Computed values

Ca₂PdPt₃As₄ in P-4m2 by r²SCAN -> electrons per atom (filled shells, Pd 4d) 9.3, band centre from the Fermi level (filled shells, Pd 4d) -3.19 eV, electrons per atom (filled shells, Pt 5d) 9.0, band centre from the Fermi level (filled shells, Pt 5d) -3.84 eV, electrons per atom (filled shells, As 4s) 1.7, band centre from the Fermi level (filled shells, As 4s) -11.59 eV
VFeNiGa in I-4m2 by r²SCAN -> electrons per atom (filled shells, Ga 4s) 1.2, band centre from the Fermi level (filled shells, Ga 4s) -7.95 eV, electrons per atom (filled shells, Ga 4p) 2.8, band centre from the Fermi level (filled shells, Ga 4p) -3.86 eV
NaLiHgTe₂ in C2/m by r²SCAN+rVV10 -> electrons per atom (filled shells, Hg 5d) 10, band centre from the valence band top (filled shells, Hg 5d) -6.87 eV, electrons per atom (filled shells, Te 5s) 1.8, band centre from the valence band top (filled shells, Te 5s) -10.69 eV, electrons per atom (filled shells, Te 5p) 5.1, band centre from the valence band top (filled shells, Te 5p) -1.79 eV
KEu(NH₂)₃ in P2₁/c by r²SCAN -> electrons per atom (filled shells, N 2p) 4.3, band centre from the Fermi level (filled shells, N 2p) -5.83 eV, electrons per atom (filled shells, H 1s) 0.4, band centre from the Fermi level (filled shells, H 1s) -8.69 eV
Hf₂IrGe₂ in C2/m by r²SCAN -> electrons per atom (filled shells, Hf 5d) 3.0, band centre from the Fermi level (filled shells, Hf 5d) -2.73 eV, electrons per atom (filled shells, Ir 5d) 8.0, band centre from the Fermi level (filled shells, Ir 5d) -3.57 eV, electrons per atom (filled shells, Ge 4s) 1.3, band centre from the Fermi level (filled shells, Ge 4s) -9.69 eV
CaRh₄In₃ in P4/mmm by r²SCAN -> electrons per atom (filled shells, Rh 4d) 8.6, band centre from the Fermi level (filled shells, Rh 4d) -2.12 eV, electrons per atom (filled shells, In 5s) 1.1, band centre from the Fermi level (filled shells, In 5s) -6.40 eV, electrons per atom (filled shells, In 5p) 2.1, band centre from the Fermi level (filled shells, In 5p) -3.40 eV
ThCo₂Si₂ in I4/mmm by r²SCAN -> electrons per atom (filled shells, Th 6d) 2.9, band centre from the Fermi level (filled shells, Th 6d) -3.01 eV, electrons per atom (filled shells, Th 5f) 0.6, band centre from the Fermi level (filled shells, Th 5f) -1.97 eV, electrons per atom (filled shells, Co 3d) 7.9, band centre from the Fermi level (filled shells, Co 3d) -1.94 eV
CsHgHfTe₃ in P-1 by r²SCAN+rVV10 -> electrons per atom (filled shells, Cs 5p) 6.0, band centre from the valence band top (filled shells, Cs 5p) -9.12 eV, electrons per atom (filled shells, Hg 5d) 10, band centre from the valence band top (filled shells, Hg 5d) -6.84 eV, electrons per atom (filled shells, Hf 5d) 2.7, electrons per atom (filled shells, Te 5s) 1.8